Simulation summary

formula & space group & functional & E_form [eV/atom] \\
\hline
ordered Ga2SeTe1.5S0.5 & #1 & PET-OMat-S (machine-learned potential) & -0.44 \\